Calculated properties

| Compound | Space group | Case | expt. | Method | Remark | Result |
|---|---|---|---|---|---|---|
| monoclinic CrGaV₂O₈ | C2/m | - | - | hybrid DFT (HSE06) | - | enthalpy of formation -2.3 eV/atom |
| monoclinic NaGaBr₃ | C2/m | - | - | DFT (PBEsol) | without LO-TO splitting | ω_max(Γ) 307 1/cm |
| Ir2RhTe3S6 | C2/m | - | - | PET-OMAD-S (machine-learned potential) | - | elastic Debye temperature θD 223.3 K |
| KTaO3 | Pm-3m | - | band gap = 3.5 eV (perovskite, approximate) | hybrid DFT (HSE06) | - | computed VBM–CBM gap 3.5 eV |
| Ta3Sn | Cmcm | - | Ta3Sn (A15, Pm-3n): band gap = 0 eV (a metal, no gap) | hybrid DFT (HSE06) | - | computed VBM–CBM gap 0.0 eV |
| trigonal MgNi₃Ag₂ | P3̄m1 | fixed MgPd₃Ag₂ cell | - | SCAN | - | electronic DOS in a window of about ±0.2 eV centered on the Fermi energy 0.903 states/eV per atom |
| tetragonal CaC₂ | P4₂/mnm | - | - | DD-r2SCANH | - | computed VBM–CBM gap 4.4 eV |
| orthorhombic HfTa₃CN₃ | Amm2 | - | - | DFT (r2SCAN) | - | atomic volume 11 A^3/atom |